DFT results

m-HfO2 (-101) slab in vacuum (P21/c, 8 cation layers), H2O coverage of 3 per 35 Å² on each side
functional: r2SCAN+rVV10
remark: not checked against measurements; sensitive to the arrangement of H
effective coordination number in cation layer 7, counted from the surface with the higher vacuum level: 6.6
effective coordination number in cation layer 8, counted from the surface with the higher vacuum level: 6.6

t-Hf0.5Zr0.5O2 (112) slab in vacuum (P42/nmc, 8 cation layers), (hkl) in the 3.6 × 3.6 × 5.2 Å cell setting, Hf/Zr ordered in alternate planes, in-plane ε_xx = ε_yy = -1.5%, no adsorbates
functional: r2SCAN+rVV10
remark: not checked against measurements
effective coordination number in cation layer 7, counted from the surface with the higher vacuum level: 6.2
effective coordination number in cation layer 8, counted from the surface with the higher vacuum level: 5.3

a free-standing (011) film of 8 cation layers cut from polar orthorhombic (Pca21) ZrO2, polar axis c, at +1.5% biaxial strain, with 1 × (OH⁻ added on the positive face and H⁺ added on the negative face) per 39 Å² cell
functional: r2SCAN+rVV10
remark: not checked against measurements
effective coordination number in cation layer 7, counted from the positively polarized surface: 6.7
effective coordination number in cation layer 8, counted from the positively polarized surface: 5.2